## H-terminated Ge(111) (one H per top Ge) with 0.8 O per nm² adsorbed, removal of one surface atom as GeO(g), in-plane supercell area: 1.25 nm2
RPBE//r2SCAN+rVV10 results
remark: not checked against measurements; an upper bound
energy of removal at the most favourable site found, using surface ligands where any are needed: 2.86 eV

## InP(110) + 4.1 N/nm² (adsorbed on the bare surface), removal of one surface atom as In(g), in-plane supercell area: 1.47 nm2
HSE06//r2SCAN+rVV10 results
remark: not checked against measurements; a rebuilt layer, which a real surface needn't reach; an upper bound
energy of removal at the most favourable site found, using surface ligands where any are needed: 3.42 eV